Calculated properties

PBEsol+D3 predicts that a (100)-oriented surface of CdZn₂SeTe₂ (I4̄m2, #119) (10.7 Å film) has an E_vac − E_CBM of 3.81 eV.

r2SCAN gives the (100) surface of CdHg2Zn2Te5 (C2) (15.0 Å film) an E_vac − E_CBM of 4.30 eV.

LDA predicts that a (100)-oriented surface of Al₅P₂As₃ (C2, #5) (17.7 Å film) has an E_vac − E_CBM of 4.56 eV.

vdW-DF2 predicts that the (010) surface of CuVO3 (Cm) (7.8 Å film) has an E_vac − E_CBM of 5.33 eV.

HISS predicts that a sheet of Cu2TeBr6 (R-3) (1 layer) has an E_vac − E_CBM of 4.19 eV.

r²SCAN+rVV10 gives a (112̄0)-oriented surface of CsAcS₂ (R3̄m, #166) (11.1 Å film) an E_vac − E_CBM of 1.59 eV.

GAM gives a two-dimensional (2D) nanosheet of GaTe (R3̄m, #166) (1 layer) an E_vac − E_CBM of 3.59 eV.

PBEsol gives a (001)-oriented surface of Sn₂Se₃ (Pnma, #62) (21.4 Å film) an E_vac − E_CBM of 4.60 eV.